DFT results

Formula; Case; Functional; Remark; Result
α-cristobalite SiO2(101) with 4.9 single silanols per nm²; band of the O-H stretch of OH bonded to La and Si (one mode per cell) at the reacting site after the step La-O-H* + HfCl4 → La-O-HfCl3* + HCl (earlier: LaCp3 binds at O-H and loses Cp as CpH, then H2O replaces the grafted group's Cp with OH, releasing CpH (twice)), 1.6 nm² cell; rev-vdW-DF2; the product may have lower forms; avg. bond length (stretching bonds) 0.975 Å
hydroxyl-covered (0001) face of alpha-Al2O3 with 15.3 bridged OH groups/nm²; band of the Si-O stretch of O bonded to two Al and Si (one mode per cell) at the reacting site before the step O-H* + O-SiMe2(NMe2)* → (O)2SiMe2* + HNMe2 (earlier: SiMe2(NMe2)2 binds at O-H and loses NMe2 as HNMe2), 1.4 nm² cell; DFT-PBEsol; -; avg. bond length (stretching bonds) 1.652 Å
clean Mo(110); band of the symmetric Mo-F stretch of F bonded to three Mo (one mode per cell) at the reacting site after the step WF6 → WF5* + F*, 1.1 nm² cell; DFT-PBEsol; the product may have lower forms; avg. bond length (stretching bonds) 2.173 Å
OH-terminated amorphous InGaZnO4 (6.9 OH nm⁻²); band of the symmetric C-H stretch of CH2 bonded to C and N (2 modes per cell) at the reacting site before the step O-SiH2(NEt2)* + H2O → O-SiH2(OH)* + HNEt2 (earlier: SiH2(NEt2)2 binds at O-H and loses NEt2 as HNEt2), 1.2 nm² cell; r2SCAN+rVV10; one small patch, and a learned potential made the glass; "avg. bond length (stretching bonds) 1.097 Å; longitudinal interatomic force constant (Cartesian IFC) of the bond 28.4 eV/Å²"
TiN(111) terminated with a complete NH layer continuing the N sublattice; "band of the antisymmetric Ti-N stretch of NH bonded to three Ti (mixed with the Ti-N stretch of NH bonded to three Ti; 19 modes per cell), 0.9 nm² cell"; DFT-PBEsol; an idealized termination; avg. bond length (stretching bonds) 2.032 Å
GaN(0001) with 0.75 ML OH and 0.25 ML H2O on the top-layer Ga atoms; "band of the O-H stretch of weakly hydrogen-bonded OH bonded to Ga (the higher in wavenumber of 2 such; one mode per cell), 1.0 nm² cell"; DFT-PBEsol; "the slab has an unscreened polarization field; another conformer than in r2SCAN+rVV10"; avg. bond length (stretching bonds) 0.975 Å
clean Cu(110); band of the symmetric C-H stretch of CH3 bonded to N (2 modes per cell) at the reacting site after the step SiMe3(NMe2) → SiMe3* + NMe2*, 1.1 nm² cell; rev-vdW-DF2; the product may have lower forms; avg. bond length (stretching bonds) 1.107 Å
NH2/NH-terminated β-Si3N4(0001) (6.0 NH2 nm⁻², 6.0 NH nm⁻²); "band of the N-H stretch of hydrogen-bonded NH2 bonded to Hf and Si (the lower in wavenumber of 2 such; one mode per cell) at the reacting site after the step N-HfCl(NH2)2* + NH3 → N-Hf(NH2)3* + HCl (earlier: HfCl4 binds at N-H and loses Cl as HCl, then NH3 replaces the grafted group's Cl with NH2, releasing HCl (twice)), 1.5 nm² cell"; DFT-PBEsol; the product may have lower forms; avg. bond length (stretching bonds) 1.047 Å
otherwise H-covered Si(110); band of the Si-H stretch of SiH bonded to three Si (3 modes per cell) beside the reacting site before the step SiHCl3(g) → SiHCl2* + Cl* (at two bonded surface atoms (bare Si and bare Si)), 1.3 nm² cell; r2SCAN+rVV10; -; "avg. bond length (stretching bonds) 1.494 Å; longitudinal interatomic force constant (Cartesian IFC) of the bond 15.8 eV/Å²"
clean Ru(0001); "band of the symmetric Ru-Mo stretch of Mo bonded to three Cl and four Ru (mixed with the motion of the slab's own bonds; Mo-Cl stretch of Cl bonded to Mo and Ru; one mode per cell) at the reacting site after the step MoCl4* → MoCl3* + Cl* (earlier: MoCl5 dissociates at its bond to Cl), 1.0 nm² cell"; r2SCAN+rVV10; the product may have lower forms; "avg. bond length (stretching bonds) 2.225 Å; longitudinal interatomic force constant (Cartesian IFC) of the bond 12.9 eV/Å²; contribution of the assigned motion to the band 57 %"
clean Ir(111); "band of the symmetric C-H stretch of CH3 bonded to C (the lower in wavenumber of 2 such; one mode per cell) at the reacting site after the step ZnEt2 → ZnEt* + Et*, 1.0 nm² cell"; DFT-PBEsol; the product may have lower forms; avg. bond length (stretching bonds) 1.111 Å
hydroxylated monoclinic HfO2(-111) slab carrying 2.3 bridging and 2.3 terminal OH groups per square nanometer; "band of the antisymmetric Hf-O stretch of O bonded to three Hf and Mo (mixed with the Hf-O stretch of O bonded to Hf and Mo; Mo-O stretch of O bonded to three Hf and Mo; one mode per cell) at the reacting site after the step O-H* + MoO2Cl2 → O-MoO2Cl* + HCl, 1.3 nm² cell"; rev-vdW-DF2; the product may have lower forms; avg. bond length (stretching bonds) 2.169 Å